DFT results

- low-density amorphous structure of InGaZnO4 at 4.75 grams per cubic centimetre, In atom (with a share of the trapped electrons; neighbours O at 2.01, 2.19 and 2.31 Å; nearest metal In at 2.72 Å; 2.7 Å from the defect) at interstitial H (charge -1; as a hydroxyl; nearest metals Zn at 2.6 Å, Zn at 2.6 Å, In at 2.7 Å, Ga at 2.8 Å and Ga at 3.1 Å): r²SCAN ΔSCF (remark: not checked against measurements; a learned potential made the glass; metals trap two of the electrons, and in HSE06 such forms are almost never as stable as charge +1; without the cell's charged background, about 0.2 eV higher per unit of positive charge) core-level In 3d binding-energy shift (relative to its element's mean in the defect-free film) -0.01 eV
- the reaction cyclo[CH(O)CH2CH2CHCHCH2CH2CH]* → cod* + O* on Rh(211), cod: 1,5-cyclooctadiene: r²SCAN+rVV10//rev-vdW-DF2 (remark: the same calculation in rev-vdW-DF2 missed its lab check; the slab's lower magnetic state isn't used) activation barrier from the adsorbed reactant 0.87 eV
- Mo (space group Im-3m), F trapped at a vacancy, F next to 5 Mo: r²SCAN (remark: not checked against measurements) binding energy of interstitial F to the vacancy (positive if they attract, without zero-point energy) 3.47 eV, binding energy of interstitial F to the vacancy (positive if they attract, with zero-point energy) 3.51 eV
- CH3CH(CH2)NC(CH3)NCH(CH3)CH3* dissociation into CH3CH(CH3)NC(CH3)N* and CH3CHCH2* on the Al/Ni-terminated NiAl(110) surface: rev-vdW-DF2 C-N distance in the transition state (breaking bond) 2.11 Å, magnitude of the transition state's imaginary frequency (rigid slab) 329 cm-1, net Bader charge on the adsorbate in the transition state -1.54 e, zero-point correction to the forward barrier -0.06 eV
- beta-ZrF4 (100), reaction ZrCl2* + 2 F* → Zr vacancy + ZrF2Cl2(g) at a top Zr atom (originally bonded to 6 F), 1.54 nm² slab cell: RPBE//r²SCAN+rVV10 (remark: not checked against measurements) desorption energy of the etch product 0.13 eV
- inward diffusion of O at the Al-terminated Al3Ti(110) surface, the most weakly bound atom of an adsorbed layer of 5.7 O atoms/nm² (4 per cell), with the others left on the surface, from its most stable site on the surface to that up to 2.15 Å deep: RPBE on rescaled rev-vdW-DF2 geometries (remark: not checked against measurements; metastable, as a structure with another adatom moved lies lower; the saddle leads to a state with another adatom moved) overall barrier (without zero-point energy) 0.66 eV
- monoclinic (P21/c) Hf0.5Zr0.5O2 with Mg on 6.25% of the cation sites and compensating vacancies on 3.12% of the O sites, clamped to the polar phase's (001) plane at +2% biaxial strain, in its own lowest orientation, one quasi-random Hf15Zr15Mg2O62 cell: r²SCAN+rVV10 density 7.622 g/cm³, effective polar phonon frequency 347 cm-1
- O interstitial in amorphous Ga-Zn-O (Ga:Zn = 1:1), at a site where it rests at charge 0 as a peroxide ion, with O bonded to Zn at 1.99 Å, Ga at 2.01 Å, and O bonded to Ga at 1.89 Å, Fermi level at the conduction band minimum, against ½O2: HSE06 (relaxed in HSE06) (remark: a learned potential made the glass; not checked against measurements, and a related check on crystals missed; one site in one model; includes a lasting rearrangement of the glass) formation energy (charge -1) -0.09 eV, formation energy (charge -2) -1.70 eV
- Σ19 symmetric tilt boundary with boundary plane (116) and tilt axis [1-10] in CsCl-type IrAl: GGA-PBEsol (remark: not checked against measurements) work of separation 4.34 J/m²
- Ge–W pair (neutral atoms, isolated), lowest electronic state found, relative to the separated-atom limit: scalar-relativistic Hartree-Fock (remark: not checked against measurements) interaction energy (0.8 Å apart) 473.4 eV, interaction energy (0.9 Å apart) 290.2 eV
- a-Si3N4 with 4.3 NH2/nm² and 4.3 NH/nm², reaction triazole → C2H2N3* + H* (by N-H scission, opening one of the surface's Si-N bonds; triazole = 1,2,4-triazole), 1.16 nm² supercell, gas pressure 10 Pa: transition-state theory on optB88-vdW//r²SCAN+rVV10 (remark: r2SCAN+rVV10 missed its lab check on sticking probabilities; a lower path may exist; an unconfirmed saddle; its edge-sharing tetrahedra may be unusually reactive; one patch of a glass that a learned potential made; the product can fall back, so it assumes a further step that takes 1 s; the slab has a lower form; with estimated vibrations) log10 of the net rate per site in s⁻¹, ignoring competing reactions (150 °C) -2.6, log10 of the net rate per site in s⁻¹, ignoring competing reactions (250 °C) -4.6, log10 of the net rate per site in s⁻¹, ignoring competing reactions (350 °C) -6.1, log10 of the net rate per site in s⁻¹, ignoring competing reactions (450 °C) -7.1
- gas-phase dissociative ionization e⁻ + dmae → (CH3)2NCH2CHO⁺ + H + 2 e⁻, parent molecule: 2-dimethylaminoethoxyl radical: B2GP-PLYP-D3(BJ)//ωB97X-D3(BJ) (remark: not checked against measurements) thermochemical threshold energy at 0 K 8.47 eV
- bare (100) face of W, one impact of a neutral 25 eV He atom, θ = 0° from the surface normal, impact parameter b = 0.46 Å (W, top layer) and 1.80 Å (W, depth 1.5 Å), T_slab = 0 K, depth = 0 at the topmost host atom, negative above: r²SCAN molecular dynamics (remark: one trajectory, not a mean) kinetic energy of the slab (at 0.4 fs) 0.00 eV, kinetic energy of the slab (at 2.2 fs) 0.00 eV, kinetic energy of the slab (at 4.1 fs) 0.00 eV, kinetic energy of the slab (at 6 fs) 0.00 eV, kinetic energy of the slab (at 8.5 fs) 0.32 eV, kinetic energy of the slab (at 11 fs) 1.35 eV
- an adatom of Si on free-standing monolayer 2H-MoSe2: r²SCAN+rVV10 + SOC (remark: such values missed their lab check) transition level above valence band (+2/+1) 0.04 eV, transition level below conduction band (+2/+1) 1.42 eV, transition level relative to the vacuum level (+2/+1) -5.44 eV
- diamond cubic Si (space group Fd-3m), C on Si's site next to interstitial N, charge 0, spin 1/2, about C1 symmetry, nucleus: Si with 4 Si at 2.35 to 2.37 Å, 5.09 Å from the atom with the most spin: PBEsol on HSE06 geometries (remark: the isotropic part lacks core polarization) isotropic ²⁹Si hyperfine coupling a -36.6 MHz, axial ²⁹Si hyperfine coupling b (A∥ = a + 2b) -1.55 MHz
- gaseous CoClBr2, name: dibromochlorocobalt: ωB97X-D3(BJ) Hirshfeld charge on the Co atom 0.34 e, Hirshfeld charge on the Cl atom -0.14 e, Hirshfeld charge on each Br atom -0.10 e, Hirshfeld spin population on the Co atom 2.87, Hirshfeld spin population on the Cl atom 0.35, Hirshfeld spin population on each Br atom 0.39
- CH2CH(O)CHCH + O → CH2CH(O)CHC + OH reaction with all species adsorbed on Ir(111): RPBE//rev-vdW-DF2 (remark: not checked against measurements) reaction energy (each species adsorbed separately) -0.17 eV
- a free-standing (001) film of 8 cation layers cut from monoclinic (P21/c) Hf0.5Zr0.5O2, Hf and Zr in alternate planes, with 2 H2O taken up on each face per 27 Å² cell: r²SCAN+rVV10 (remark: not checked against measurements; sensitive to the arrangement of H) mean bond length in cation layer 7 (counted from the face with the higher vacuum level) 2.132 Å, mean bond length in cation layer 8 (counted from the face with the higher vacuum level) 2.139 Å
- Ga dangling-bond centre with two As and one O neighbours near the interface of Al2O3 and cation-terminated In0.5Ga0.5As(001), 0.5 Å into the In0.5Ga0.5As from interface 1, the upper cation-terminated (001) face of In0.5Ga0.5As against Al2O3, total charge +1, reaction: Ga-H + H in a bond of the channel → bare Ga + H2: r²SCAN + transition-state theory with a kT/h prefactor (remark: one path at one site in one model; the bonds that change differ from those named; the reactants have a lower arrangement; not checked against measurements) log10 of the zero-point-corrected forward rate per second (at 125 °C) 4.0, log10 of the zero-point-corrected forward rate per second (at 400 °C) 7.9
- the gas-phase reaction AlH3(NMe3) + H2O → AlH2(OH)(NMe3) + H2: ωB97M-V//PBE0-D3(BJ) (remark: not checked against measurements; the barrier from the reactants' complex may be much higher) activation enthalpy at 298 K (one step, from separated reactants) 29.6 kJ/mol, Gibbs energy of activation at 298 K and 1 bar (one step, from separated reactants) 72 kJ/mol, Gibbs energy of activation at 500 K and 1 bar (one step, from separated reactants) 101 kJ/mol, Gibbs energy of activation at 700 K and 1 bar (one step, from separated reactants) 129 kJ/mol
- Ni3Te2 (space group P21/m), r2SCAN-relaxed structure, b < a < c: HSE06 + Boltzmann transport with a constant mean free path (remark: not checked against measurements) transverse orbital magnetoresistance Δρ/ρ (averaged over three axes, with field times mean free path at 100 T nm) 2.2 %, transverse orbital magnetoresistance Δρ/ρ (averaged over three axes, with field times mean free path at 1000 T nm) 54 %, longitudinal orbital magnetoresistance Δρ/ρ (averaged over three axes, with field times mean free path at 100 T nm) 1.1 %, longitudinal orbital magnetoresistance Δρ/ρ (averaged over three axes, with field times mean free path at 1000 T nm) 25 %
- amorphous phase of In-Ga-Zn-O with 2:1:1 cation stoichiometry, O atom (bonded to 1 In, 1 Ga and 1 Zn; 3.44 Å from the defect) at an O vacancy holding two H (charge +2; as one H on metal and a hydroxyl; the missing O was bonded to 2 Ga and 1 Zn; nearest metals Ga at 1.8 Å, Ga at 1.9 Å, Zn at 2.1 Å, Ga at 2.5 Å and Ga at 3.7 Å): LAK on r²SCAN geometries (remark: such values missed their lab check; a learned potential made the glass) quadrupole coupling C_Q of ¹⁷O 4.16 MHz
- amorphous Ga2O3, O atom (neighbours Ga at 1.83 Å (which has 4 O), Ga at 1.93 Å (4 O), Ga at 2.02 Å (5 O); 2.38 Å from the defect) at an O vacancy (charge 0; the missing O was bonded to 4 Ga; nearest metals Ga at 1.4 Å, Ga at 2.0 Å, Ga at 2.1 Å, Ga at 2.2 Å and Ga at 3.4 Å): r²SCAN ΔSCF (remark: not checked against measurements; a learned potential made the glass) core-level O 1s binding-energy shift (relative to its element's mean in the defect-free film) 0.11 eV
- clean RuAl(110) surface, I atom (in ISi; bonded to Si) of reacted SiI4 (split into ISi (on Ru) and 3 × I (on Ru)), surface coverage 1.00 nm⁻²: r²SCAN+rVV10 (remark: other products may be lower) bond length I-Si 2.45 Å, height above the adsorbate-free surface's top heavy atom 4.2 Å